Simulation summary

trigonal Zn3Pb3S5Te [#156] by PBE → ΔE_f -0.45 eV atom⁻¹